DFT results

1. GeSi3Ti2 (space group C222_1): PET-MAD-S 1.6 (machine-learned potential) volume 14 Å3/atom
2. AgBiS (space group Pnma), (010) facet, 4.4 Å thick layer: PBE mean NN distance 2.460 Å, vertical distance between the film's topmost and bottommost nuclei 3.210 Å, smallest interatomic separation 2.373 Å
3. Al2GaP3 (space group P3m1), Cd_Ga defect, sublattice concentration 1/4: PBEsol (remark: doubtful: it includes the strain energy of another functional's geometry) energy of substitution 1.5 eV
4. Al2Hf3NiTi3 (space group Amm2): LDA ΔEf -0.3 eV per atom